[r²SCAN] tetragonal ZrTiRu (P4/nmm): interband ε2 (0.5 eV) = 91, interband ε2 (0.75 eV) = 34, interband ε2 (1 eV) = 25, interband ε2 (1.25 eV) = 29, interband ε2 (1.5 eV) = 27, interband ε2 (2 eV) = 26
[r2SCAN+rVV10] monoclinic Ag2HgSnSe2S2 (C2): elastic constant (C46) = -0.9 GPa
[r²SCAN] monoclinic Ta4Nb2C5 (C2/m): resistivity times mean free path along worst axis = 22.8 ×10⁻¹⁶ Ω m²
[r2SCAN+U] monoclinic KNaV4O9·2H2O (C2/c): electron density of states mass = 10 m_e, effective density of conduction states at 300 K = 8.2e+20 per cm³, distance to the next conduction band of its spin = 0.14 eV, hole mass = 12 m_e, hole density of states mass = 13 m_e, effective density of valence states at 300 K = 1.2e+21 per cm³
[r2SCAN+U] monoclinic K3Ta2MoO9 (C2/m): electron mass (along [101]) = 0.36 m_e, electron mass (across that direction) = 0.71 m_e
[r2SCAN+U] monoclinic NaNi(SO4)F (C2/c): mean spins with what they induce (Ni) = 2 μB
[HSE] monoclinic EuGe2VO7 (C2): sizes of the largest moments within atomic spheres (Eu) = 5.93 μB, sizes of the largest moments within atomic spheres (V) = 1.48 μB
[r2SCAN+rVV10 shifted to the HSE06 gap] KAcTe2 (R-3m): refractive index at long wavelengths = 2.34, electronic permittivity = 5.48, refractive index at 589 nm = 2.54, birefringence at long wavelengths = 0.117, birefringence at 589 nm = 0.175, onset of direct absorption at 1 per μm = 2.97 eV